First-principles data

Aurivillius-phase Bi2O9W2 (space group Pbcn, #60), W_{Bi} center by HSE06 → transition level ε(3+/2+) measured from the VBM 2.57 eV, transition level ε(3+/2+) measured down from the CBM 0.99 eV